KBeP [P63/mmc] was studied in r²SCAN, where its electron effective mass m* equals 0.44 m_0. Within PBEsol+SOC, LaY$_2$NC$_2$ [P-3m1] is found to have a density of states within about 0.2 eV of the Fermi energy of 1.067 states/eV per atom. Within SevenNet-l3i5 (machine-learned potential), MnNb$_2$Rh$_3$ [P4/mmm] (remark: not the ground state; doubtful: it relaxed to a cell whose proportions differ from the given one's by over 8%) is found to have a ΔE$_f$ of -0.33 eV atom⁻¹. Within HSE, B19 MoIr [Pmma] (+2% biaxial strain in the (001) plane, other dimensions held) is found to have a density of states within about 0.2 eV of the Fermi energy of 0.535 states/eV per atom, a mean magnitude of the group velocity on the Fermi surface of 6.547 10⁵ m/s, a strain-induced change in total energy of 29.70 meV/atom and a direction-averaged in-plane stress σ$_{ip}$ (positive for tension) of 15.63 GPa.